HSE06 on r2SCAN geometries predicts that the N PKA in silicon nitride (β-Si3N4 structure, on a threefold axis, bonded to 3 Si, 182-atom cell at 0 K, kicked about 3° off [0001], 87° from pointing at a bonded neighbour, on a line that passes 0.1 Å from the N atom 2.9 Å ahead, one trajectory after a recoil of 17.2 eV) (remark: not checked against measurements) has a potential energy over the perfect crystal's (at the trajectory's highest frame) of 15.02 eV.
r2SCAN molecular dynamics gives the Si PKA in ordered Si0.5Ge0.5 (F-43m) (bonded to 4 Ge, 144-atom cell at 0 K, kicked about 3° off [110], 38° from pointing at a bonded neighbour, on a line that passes 0.2 Å from the Si atom 3.9 Å ahead, one trajectory after a recoil of 20.6 eV) a potential energy over the perfect crystal's (at 415.71 fs) of 12.52 eV, a potential energy over the perfect crystal's (at 619.42 fs) of 11.38 eV and a potential energy over the perfect crystal's (at 932.42 fs) of 9.33 eV.
PBEsol on r2SCAN geometries gives the N PKA in aluminum nitride (P63mc) (wurtzite structure, bonded to 4 Al, 192-atom cell at 0 K, kicked along [-0.37 1 -0.63 0.32], 20° from pointing at a bonded neighbour, on a line that passes 0.7 Å from the Al atom 1.8 Å ahead, one trajectory after a recoil of 39.1 eV) (remark: not checked against measurements) a potential energy over the perfect crystal's (at the trajectory's highest frame) of 28.28 eV.